Computed values

Task: estimate the PET-OMAD-S (machine-learned potential) result for CHf2Si (space group R-3m).
Answer: frequency of the lowest Γ-point optical mode (negative values denote imaginary frequencies) 118.3 1/cm

Task: estimate the MACE-MPA-0 (machine-learned potential) result for AlIr4LiO8 (space group F-43m).
Answer: frequency of the lowest Γ-point optical mode (negative values denote imaginary frequencies) 101.3 1/cm

Task: estimate the SevenNet-0 (machine-learned potential) result for Ba2NbO6Sn (space group P4/mmm).
Answer: frequency of the lowest Γ-point optical mode (negative values denote imaginary frequencies) 76.71 1/cm

Task: estimate the rigid-ion Morse (force field) result for CaO3Zr (space group P3m1) (under biaxial strain of -1% in the (0001) plane).
Answer: frequency of the lowest Γ-point optical mode (negative values denote imaginary frequencies) 175.0 1/cm